DFT results

reaction Mo((CH3)3CN)2(N(CH3)2)(NH)* → Mo((CH3)3CN)2(N(CH3)2)* + NH* on Mo/N-terminated β-Mo2N(001) | rev-vdW-DF2 | length of the breaking Mo-N bond in the transition state 2.84 Å | TS imaginary mode frequency with a frozen slab (absolute value) 221 1/cm | Q_ads^TS (Bader, net) -1.68 e | ZPVE correction to the forward barrier height 0.01 eV